Computed values

Q: What does r2SCAN give for BaMo2WSe3 [P21/m]?
A: The DOS within ~0.4 eV of EF is 0.434 states/eV per atom and the mixing enthalpy with respect to P63/m BaMo3Se3 and P63/m BaW3Se3 is -1.168 meV/atom.